Simulation summary

Sc4P3Te (P63/mmc) by DFT (r2SCAN) → color coordinate L* 68, colour parameter a* -2, b* value -4, CIELAB chroma C* 4
NiPdCuGa (F-43m, no. 216) by DFT (r2SCAN) → color coordinate L* 79, colour parameter a* -3, b* value 4, CIELAB chroma C* 5
Ag<sub>3</sub>In<sub>2</sub>Ga<sub>2</sub> (C2/m, no. 12) by DFT (r2SCAN) → color coordinate L* 89, colour parameter a* 0.00, b* value -1, CIELAB chroma C* 1
CuIBr (P21/c) by r²SCAN+U+rVV10 → color coordinate L* 63, colour parameter a* -1, b* value 5, CIELAB chroma C* 5